[DFT (r2SCAN)] low-temperature Ru2Ge3: Pugh's ratio B/G = 1.77, longitudinal wave speed cL = 5.94 km/s, transverse elastic wave velocity vt = 3.38 km/s, average speed of sound = 3.75 km/s, Debye temperature (ΘD) = 451 K, theoretical minimum κL = 1.2 W m⁻¹ K⁻¹ [expt.: Debye temperature 435 K (room-temperature modification, 1.5 to 5 K, calorimetric, heat capacity)]
[r2SCAN+rVV10] Sr2ScGaTe5 (Cmc2_1): Pugh's ratio B/G = 1.82, longitudinal wave speed cL = 3.44 km/s, transverse elastic wave velocity vt = 1.94 km/s, average speed of sound = 2.16 km/s, Debye temperature (ΘD) = 203 K, theoretical minimum κL = 0.41 W m⁻¹ K⁻¹
[DFT (r2SCAN)] Sr2Zn7Al (P-4m2) (remark: metallic, and in good metals electrons carry most of the heat): Pugh's ratio B/G = 2.06, longitudinal wave speed cL = 4.15 km/s, transverse elastic wave velocity vt = 2.25 km/s, average speed of sound = 2.51 km/s, Debye temperature (ΘD) = 275 K, theoretical minimum κL = 0.65 W m⁻¹ K⁻¹
[r2SCAN+U] Ti2VO5 (Cmcm): Pugh's ratio B/G = 2.57, longitudinal wave speed cL = 8.45 km/s, transverse elastic wave velocity vt = 4.28 km/s, average speed of sound = 4.79 km/s, Debye temperature (ΘD) = 631 K, theoretical minimum κL = 1.8 W m⁻¹ K⁻¹
[DFT (r2SCAN)] Mg2VN3 (Cmc2_1): Pugh's ratio B/G = 2.34, longitudinal wave speed cL = 8.09 km/s, transverse elastic wave velocity vt = 4.22 km/s, average speed of sound = 4.72 km/s, Debye temperature (ΘD) = 614 K, theoretical minimum κL = 1.8 W m⁻¹ K⁻¹
[r2SCAN+U] Sr2Co(SeO3)2Cl2 (P2_1/c): Pugh's ratio B/G = 2.12, longitudinal wave speed cL = 4.70 km/s, transverse elastic wave velocity vt = 2.53 km/s, average speed of sound = 2.82 km/s, Debye temperature (ΘD) = 331 K, theoretical minimum κL = 0.84 W m⁻¹ K⁻¹
[DFT (r2SCAN)] Ba4Zn2Al3 (C2/m) (remark: metallic, and in good metals electrons carry most of the heat): Pugh's ratio B/G = 1.46, longitudinal wave speed cL = 3.25 km/s, transverse elastic wave velocity vt = 1.94 km/s, average speed of sound = 2.15 km/s, Debye temperature (ΘD) = 201 K, theoretical minimum κL = 0.39 W m⁻¹ K⁻¹
[DFT (r2SCAN)] DyRhBi (P-62m) (remark: metallic, and in good metals electrons carry most of the heat): Pugh's ratio B/G = 2.45, longitudinal wave speed cL = 3.73 km/s, transverse elastic wave velocity vt = 1.92 km/s, average speed of sound = 2.15 km/s, Debye temperature (ΘD) = 228 K, theoretical minimum κL = 0.54 W m⁻¹ K⁻¹